Calculated properties

| crystal | space group | theory | remark | result |
|---|---|---|---|---|
| monoclinic Er2SiO5 | #14 | r2SCAN meta-GGA | - | electron effective mass m* 0.60 m_0 |
| perovskite YbFeO3 | - | r²SCAN+U | - | average Bader volume per Yb atom 11.9 Å3; average Bader volume per Fe atom 7.3 Å3; average Bader volume per O atom 12.0 Å3 |
| trigonal ZnInSbF6 | #143 | r²SCAN+rVV10 | - | average Bader charge of Zn 1.51 e; average Bader charge of In 0.97 e; average Bader charge of Sb 2.22 e; average Bader charge of F -0.78 e |
| LaZrGa3 | Cmcm | r2SCAN meta-GGA | - | size of the Zr NMR quadrupolar coupling CQ 24.5 MHz; highest-frequency Zr NQR line 7.33 MHz |
| Na2PmPuTe4 | P2/m | r²SCAN+rVV10 | - | E_form -1.47 eV/atom |
| monoclinic W3Al4Ge2 | #5 | r2SCAN meta-GGA | - | number of electrons in occupied 5d states per W atom 5.3; mean energy of the filled tungsten 5d states measured from the Fermi level -2.47 eV; number of electrons in occupied 3p states per Al atom 2.1; mean energy of the filled aluminum 3p states measured from the Fermi level -4.09 eV; number of electrons in occupied 4s states per Ge atom 1.2; mean energy of the filled germanium 4s states measured from the Fermi level -9.12 eV |
| monoclinic RhAu3Zn6 | #11 | r2SCAN meta-GGA | - | DOS at EF with SOC 0.26 per eV per atom |
| orthorhombic Nd7VO4Se8 | #55 | HSE06 hybrid DFT | 4f levels left out | theoretical band-gap energy 2.29 eV |
| tetragonal Mg5NiCu4 | #123 | r2SCAN meta-GGA | - | average Bader volume per Mg atom 5.7 Å3; average Bader volume per Ni atom 23.6 Å3; average Bader volume per Cu atom 24.2 Å3 |
| ScPdP | P21/m | r2SCAN meta-GGA | - | absorption cross section per unit volume of a small sphere in water from 400 to 700 nm 10 μm²/μm³; absorption cross section per unit volume of a small sphere in water from 700 to 1350 nm 3.5 μm²/μm³ |
| rhombohedral ordered Sr0.5Ca0.5Cu | #160 | r²SCAN+rVV10 | - | bandwidth of hyperbolic dispersion 0.00 eV; average interband ε₂ between 800 and 2500 nm 28 |
| tetragonal Sr2Pt4Ge3As | #115 | r2SCAN meta-GGA | - | plasma energy 4.54 eV; RMS Fermi velocity 6.12 ×10⁵ m/s; product of resistivity and mean free path 15.3 ×10⁻¹⁶ Ω m²; ħω_p,min 2.50 eV; maximum Drude plasma frequency 5.28 eV; ρ0λ along the best axis 11.0 ×10⁻¹⁶ Ω m² |